Simulation summary

## LaRhPd [Imma], (001) surface, ending in half a plane of Rh over La
r2SCAN meta-GGA results
vacuum work function: 3.10 eV

## YIr3B2 [P6/mmm], (10-11) surface, ending in half a plane of Ir over B
r2SCAN meta-GGA results
vacuum work function: 4.17 eV

## L10 CoPt(001), terminated by Co over Pt
r2SCAN meta-GGA results
vacuum work function: 4.40 eV

## Fe3MnSi4(01-12) [R3], terminated by a half-occupied layer of Si over Si and FeSi
r2SCAN meta-GGA results
vacuum work function: 4.73 eV

## NdCo2B2 [I4/mmm], (001) surface, ending in B over 2 Co
r2SCAN meta-GGA results
vacuum work function: 5.48 eV

## C3Hf2Ta2(201) [C2/m], terminated by Hf over C
r2SCAN meta-GGA results
vacuum work function: 3.28 eV

## V6GeSb [Pm-3], (111) surface, ending in half a plane of Ge over 3 V
r2SCAN meta-GGA results
vacuum work function: 4.04 eV

## α-MgPd3(001) [I4/mmm], terminated by 2 Pd over MgPd
r2SCAN meta-GGA results
vacuum work function: 4.99 eV

## InPt2Sc2(110) [P4/mbm], terminated by Sc over Pt
r2SCAN meta-GGA results
vacuum work function: 3.38 eV

## Mn3Al10 [P63/mmc], (0001) surface, ending in Al over 3 Al
r2SCAN meta-GGA results
vacuum work function: 4.28 eV

## NTi3(11-21) [P6_322], terminated by a half-occupied layer of N over 2 Ti
r2SCAN meta-GGA results
vacuum work function: 4.01 eV

## Pa3Sb4(211) [I-43d], terminated by a half-occupied layer of Sb over Sb and Pa
r2SCAN+rVV10 results
vacuum work function: 4.32 eV

## GePdTi(10-10) [P-62m], terminated by a half-occupied layer of Pd over GePdTi
r2SCAN meta-GGA results
vacuum work function: 4.53 eV

## B7MnY3(010) [Cmcm], terminated by 2 B over Y
r2SCAN meta-GGA results
vacuum work function: 3.13 eV

## Al6Co5Mn(001) [Cmmm], terminated by MnCo2 over 3 Al
r2SCAN meta-GGA results
vacuum work function: 3.75 eV

## ErIrSi(001) [Pnma], terminated by Er over Si
r2SCAN meta-GGA results
vacuum work function: 2.74 eV

## zinc-blende CdO(111), terminated by Cd over O
r2SCAN meta-GGA results
vacuum work function: 2.95 eV

## Sc11Si10(001) [I4/mmm], terminated by 4 Sc over Si
r2SCAN meta-GGA results
vacuum work function: 3.16 eV

## Ag2Al7CaSr2(0001) [R-3m], terminated by Sr over 3 Al
r2SCAN meta-GGA results
vacuum work function: 1.77 eV

## Ir5La(11-20) [P6/mmm], terminated by a half-occupied layer of Ir over LaIr3
r2SCAN meta-GGA results
vacuum work function: 4.19 eV

## Ca4Pd4Si3 [C2/c], (100) surface, ending in CaSi over Pd
r2SCAN meta-GGA results
vacuum work function: 2.80 eV

## Zr2TiPd4As4 [Pm], (10-1) surface, ending in half a plane of As over Pd
r2SCAN meta-GGA results
vacuum work function: 4.67 eV

## Mo6O17Tl(10-11) [P-3m1], terminated by O over O (out of 4 O), O, Mo, 3 O (out of 4 O), Mo, 2 O and Mo
r2SCAN meta-GGA results
vacuum work function: 6.51 eV

## CoIr4(100) [I4/m], terminated by Ir over Ir, Ir and Ir
r2SCAN meta-GGA results
vacuum work function: 5.25 eV

## Al8Fe4Hf(110) [I4/mmm], terminated by 2 Fe over 2 Al
r2SCAN meta-GGA results
vacuum work function: 4.12 eV

## GaNi2SbTi2(001) [I-42d], terminated by a half-occupied layer of Ni over Ti
r2SCAN meta-GGA results
vacuum work function: 3.92 eV

## Fe4Ge4Tm3(001) [Immm], terminated by Tm over 2 Fe
r2SCAN meta-GGA results
vacuum work function: 3.07 eV

## V3AlC2 [P63/mmc], (10-11) surface, ending in Al (out of VAlC) over V, VC (out of VAlC), V, C, AlC (out of VAlC) and V
r2SCAN meta-GGA results
vacuum work function: 4.27 eV

## Y2Zn2Zr3(10-11) [R3m], terminated by Zr over Y
r2SCAN meta-GGA results
vacuum work function: 2.93 eV

## Al8Cr4Dy(101) [I4/mmm], terminated by DyCr2Al2 over Al
r2SCAN meta-GGA results
vacuum work function: 3.90 eV

## La2Ru2Ga3 [P-1], (010) surface, ending in La over Ga
r2SCAN meta-GGA results
vacuum work function: 1.99 eV

## MnO8TaV2(110) [Cmmm], terminated by 2 O over MnTa
r2SCAN meta-GGA results
vacuum work function: 6.28 eV